crystal  space group  system  functional  average electron effective mass [m_e]
GeSi2O6  C2, #5  (001) biaxial strain, ε = +1%  DFT (PBEsol)  0.52